| compound | symmetry | theory | result | expt. |
|---|---|---|---|---|
| zirconium tungsten oxide ZrW2O8 | No. 15 | r2SCAN | density 6.875 g/cm³; mean distance to the nearest neighbour 1.849 Å; lattice constant a 11.94 Å; lattice constant b 7.483 Å; lattice constant c 7.483 Å; β of the conventional cell 122.0 ° | ZrW2O8 (P213): density = 5.072 g/cm³ |
| NiPdGe | P-62m | r2SCAN | density 9.730 g/cm³; mean distance to the nearest neighbour 2.482 Å; lattice constant a 6.796 Å; lattice constant c 3.043 Å; mean distance from Pd to its 4 nearest neighbours 2.457 Å; mean distance from Ni to its 4 nearest neighbours 2.605 Å | NiPdGe (PbFCl type, P4/nmm): density = 9.74 g/cm³ (X-ray density, X-ray diffraction) |
| ScNi3PtAu | R3m | r2SCAN | density 12.17 g/cm³; mean distance to the nearest neighbour 2.554 Å; lattice constant a 4.834 Å; lattice constant c 12.40 Å; mean distance from Ni to its 6 nearest neighbours 2.443 Å; mean distance from Pt to its 6 nearest neighbours 2.494 Å | - |
| copper aluminum indium selenide Cu3Al2InSe6 | No. 5 | rVV10 | density 5.083 g/cm³; mean distance to the nearest neighbour 2.504 Å; lattice constant a 12.57 Å; lattice constant b 5.680 Å; lattice constant c 8.005 Å; β of the conventional cell 107.8 ° | - |
| Y6As4PBi | No. 12 | r2SCAN | density 5.830 g/cm³; mean distance to the nearest neighbour 2.877 Å; lattice constant a 7.214 Å; lattice constant b 12.47 Å; lattice constant c 7.199 Å; β of the conventional cell 109.3 ° | - |
| Pd4Cd5 | I4/mmm | r2SCAN | density 10.40 g/cm³; mean distance to the nearest neighbour 2.848 Å; lattice constant a 8.862 Å; lattice constant c 4.017 Å; mean distance from Cd to its 12 nearest neighbours 2.931 Å | - |
| nickel palladium germanide Ni3PdGe4 | No. 9 | r2SCAN | density 8.464 g/cm³; mean distance to the nearest neighbour 2.367 Å; lattice constant a 6.984 Å; lattice constant b 10.87 Å; lattice constant c 6.867 Å; β of the conventional cell 120.4 ° | - |
| CaMg2AsP | No. 65 | HSE06 | density 2.904 g/cm³; mean distance to the nearest neighbour 2.738 Å; lattice constant a 5.830 Å; lattice constant b 13.09 Å; lattice constant c 5.835 Å; mean distance from Ca to its 8 nearest neighbours 3.367 Å | - |
| Y2HfTi3Rh6 intermetallic | No. 107 | r2SCAN | density 9.122 g/cm³; mean distance to the nearest neighbour 2.713 Å; lattice constant a 4.423 Å; lattice constant c 20.79 Å; mean distance from Hf to its 8 nearest neighbours 2.707 Å; mean distance from Ti to its 8 nearest neighbours 2.679 Å | - |
| Sc2Te | P4/nmm | PBEsol | density 4.910 g/cm³; mean distance to the nearest neighbour 2.917 Å; mean distance from Te to its 6 nearest neighbours 2.979 Å | - |
| Al3GaS4F4 | P3m1 | HSE06+D3 | density 2.502 g/cm³; mean distance to the nearest neighbour 1.879 Å; lattice constant a 7.247 Å; lattice constant c 5.179 Å; mean distance from Ga to its nearest neighbour 1.763 Å; mean distance from Al to its nearest neighbour 1.651 Å | - |
| Ca4GeTe2S3 | No. 5 | HSE06 | density 3.631 g/cm³; mean distance to the nearest neighbour 2.768 Å; lattice constant a 13.25 Å; lattice constant b 6.060 Å; lattice constant c 9.377 Å; β of the conventional cell 134.8 ° | - |